Computed values

| Crystal | Symmetry | Method | Remark | Result |
|---|---|---|---|---|
| trigonal Ti3VC2As2 | P3m1 | PBEsol | - | room-temperature resistivity 45 micro-ohm cm |
| cubic Cs2NaAlBr6 | Fm-3m | PBEsol+D3(BJ) | doubtful | hole effective mass (harmonic mean over directions) 1.232 mₑ |